Simulation summary

Task: estimate the DFT-PBEsol result for the band of the skeletal bend at N bonded to two C and Si (mixed with the skeletal bend at Si bonded to two C, N and O; rock of CH3 bonded to C; one mode per cell) at the reacting site after the step O-H* + SiMe3(NEt2) → O-SiMe2(NEt2)* + CH4 on alpha-cristobalite SiO2 (101) surface carrying 4.9 × 10¹⁴ single silanols/cm² (simulation cell of 1.6 nm²) (remark: not checked against measurements; the product may have lower forms).
Answer: infrared intensity (per cell, field normal to the surface) 46 km/mol